When a Cu_i-N_O pair in alpha-Al2O3 (charge -1, spin 1/2, about C1 symmetry, nucleus: O with 4 Al at 1.85 to 2.08 Å, 2.08 Å from the atom with the most spin) is calculated with r2SCAN on HSE06 geometries (remark: this charge is never the stable one; the sign means little, as η is near 1), the eQV_zz/h at the ¹⁷O nucleus is 2.48 MHz. When a S_O-N_O pair in monoclinic HfO2 (P21/c) (charge 0, spin 1/2, on the O site with 4 Hf at a mean 2.20 Å and the O site with 3 Hf at a mean 2.08 Å, about C1 symmetry, nucleus: O with 3 Hf at 2.02 to 2.23 Å, 4.86 Å from the atom with the most spin) is calculated with r2SCAN on HSE06 geometries (remark: this charge is never the stable one), the eQV_zz/h at the ¹⁷O nucleus is 0.77 MHz and the integrated spin magnetization in the atom's Voronoi volume is 0.030 electrons.